Calculated properties

In2Al3P4Sb (#8) by r2SCAN (remark: doubtful) -> harmonic mean of the directional hole effective masses 0.275 m₀
BaAl2Ga2O7 (#176) by PBEsol -> harmonic mean of the directional hole effective masses 2.231 m₀, isotropic shear modulus μ (Hill approximation) 74.10 GPa, VRH-averaged elastic modulus E 191.3 GPa, C11 249.2 GPa, C12 120.5 GPa, C13 84.05 GPa
CsHgBrCl2 (P21/m) by PBEsol -> harmonic mean of the directional hole effective masses 1.085 m₀, isotropic shear modulus μ (Hill approximation) 3.42 GPa, VRH-averaged elastic modulus E 8.89 GPa, highest phonon frequency at q = 0 for the cell used in the calculation 262.3 cm^-1, polycrystalline Poisson's ratio ν (Hill average) 0.301, longitudinal sound velocity v_l (polycrystalline) 1.647 km s⁻¹
CoI3 (#12), two-dimensional (2D) nanosheet, 3L by LDA (remark: doubtful) -> harmonic mean of the directional hole effective masses 5.063 m₀
Ag2HgBr4 (I-42m) by r2SCAN+SOC -> harmonic mean of the directional hole effective masses 0.757 m₀
CdZn5O6 (Cm) by PBEsol -> harmonic mean of the directional hole effective masses 0.275 m₀
Cd3ZnTe4 (Cm) by HSE06 -> harmonic mean of the directional hole effective masses 0.281 m₀
MgBe2Te3 (#9) by PBEsol+D3(BJ) -> harmonic mean of the directional hole effective masses 0.325 m₀
Cs3Rb2AuBi2 (#166) by r2SCAN (remark: doubtful) -> harmonic mean of the directional hole effective masses 1.014 m₀
SnZrBr6 (#12), two-dimensional (2D) nanosheet, 2L by LDA (remark: doubtful) -> harmonic mean of the directional hole effective masses 0.278 m₀
CdGaNO (#29) by PBEsol -> harmonic mean of the directional hole effective masses 0.798 m₀, isotropic shear modulus μ (Hill approximation) 50.60 GPa, VRH-averaged elastic modulus E 135.9 GPa, polycrystalline Poisson's ratio ν (Hill average) 0.343, longitudinal sound velocity v_l (polycrystalline) 5.659 km s⁻¹
Sn8Te5S3 (#8) by rev-vdW-DF2 -> harmonic mean of the directional hole effective masses 0.319 m₀, enthalpy of mixing ΔH_mix from the Pnma end members SnS and SnTe 33.34 meV per atom
SbSeS (#8) by r2SCAN+D3(BJ) -> harmonic mean of the directional hole effective masses 0.344 m₀, enthalpy of mixing ΔH_mix from the C2/m end members SbSe2 and SbS2 8.885 meV per atom
Na2ScSbS4 (#10) by SG4 (remark: doubtful) -> harmonic mean of the directional hole effective masses 0.384 m₀
SnGeS2Se2 (#16) by mBJ -> harmonic mean of the directional hole effective masses 2.972 m₀
SrThBr6 (Pmma), sheet, 2 layers by rVV10 -> harmonic mean of the directional hole effective masses 1.085 m₀
K4Ag2SbBi (Amm2) by N12 -> harmonic mean of the directional hole effective masses 1.263 m₀
Ti2Ru3Sb2 (#160) by PBEsol -> harmonic mean of the directional hole effective masses 0.688 m₀, isotropic shear modulus μ (Hill approximation) 89.66 GPa, VRH-averaged elastic modulus E 233.4 GPa, C11 327.6 GPa, C12 139.0 GPa
PtSe2Br2 (#12) by HLE17 (remark: doubtful) -> harmonic mean of the directional hole effective masses 0.560 m₀
Al7GaN4P4 (#1) by r2SCAN (remark: doubtful) -> harmonic mean of the directional hole effective masses 0.481 m₀
InGaSe3 (Cmc21) by r2SCAN+rVV10 -> harmonic mean of the directional hole effective masses 0.621 m₀
BaMg2Bi2 (I4/mmm) by AM05 (remark: doubtful: the gap is so narrow that the bands may be inverted) -> harmonic mean of the directional hole effective masses 0.071 m₀
strontium metasilicate (#33) by LDA -> harmonic mean of the directional hole effective masses 5.046 m₀
Ag2Ga2SeTe3 (#5) by PBEsol (remark: doubtful: the gap is so narrow that the bands may be inverted) -> harmonic mean of the directional hole effective masses 0.075 m₀
Cs2GeBr4ClI (I4mm) by LDA -> harmonic mean of the directional hole effective masses 0.842 m₀
SiBiTe3 (#162), two-dimensional (2D) nanosheet, 2L by r2SCAN+rVV10 -> harmonic mean of the directional hole effective masses 0.658 m₀
RbSrSb (#129) by r2SCAN -> harmonic mean of the directional hole effective masses 1.028 m₀, isotropic shear modulus μ (Hill approximation) 7.37 GPa, VRH-averaged elastic modulus E 19.23 GPa, C11 32.11 GPa, C12 3.31 GPa, C13 12.44 GPa
SrCaSb2O2Se3 (#8) by r2SCAN -> harmonic mean of the directional hole effective masses 0.316 m₀, median optical transition energy 2.946 eV
Cs2RhF4Cl2 (I4/mmm) by r2SCAN -> harmonic mean of the directional hole effective masses 2.880 m₀, highest spin magnetic moment among all atomic sites 0.666 μ_B
W2SeTe3 (#26) by HSE06 (remark: doubtful) -> harmonic mean of the directional hole effective masses 1.047 m₀
CuAlSeS (Cc) by MS2 -> harmonic mean of the directional hole effective masses 0.625 m₀
Ag6P2TeS7 (#6) by PBEsol+D3 (remark: doubtful) -> harmonic mean of the directional hole effective masses 0.809 m₀